Calculated properties

DFT-PBEsol predicts that a neutral W_Mo center in Ta-W-Mo compound TaW4Mo in P2_1/m, monoclinic (24-atom cell, μi = μi(pure element)) has an E_form of 0.1 eV.